* clean Si(001)-2×1, calculated in a cell of four dimers, reaction Ge2H6(g) → GeH3* + GeH3* (dissociative adsorption; the two halves go to facing atoms of two dimer rows) at whichever two nearby dimer atoms give the lowest path (bare Si and bare Si), 1.18 nm² surface cell: r2SCAN+rVV10 (remark: a state with two lone dangling bonds may have a lower, spin-polarized form; its electronic state is in doubt) smaller of the two new germanium–silicon bond lengths in the product structure 2.38 angstrom, interatomic distance of the longer of the two new Ge-Si bonds after the reaction 2.38 angstrom
* H-covered Si0.75Ge0.25(001)-2×1, strained to the lattice of Si (−1.0%), reaction Ge2H6(g) + H* → GeH3* + GeH4(g) (exchange with a surface group; the molecule's Ge atom gives one of its own H atoms to the leaving group, and takes the surface's) at a surface Si atom, 2.36 nm² cell: r2SCAN+rVV10 (remark: one random arrangement of the alloy) new Ge-Si bond length in the product 2.37 angstrom, new Ge-H bond length in the product 1.53 angstrom
* H-passivated Si(001)-2×1, except at the reaction site, with a single P atom in the closest non-bonded top-layer site of the same type, reaction Ge2H6(g) → GeH3* + GeH3* (dissociative adsorption) at the two atoms of one dimer (bare Si and bare Si), no P–H bond, A = 2.36 nm²: r2SCAN+rVV10 smaller of the two new germanium–silicon bond lengths in the product structure 2.37 angstrom, interatomic distance of the longer of the two new Ge-Si bonds after the reaction 2.38 angstrom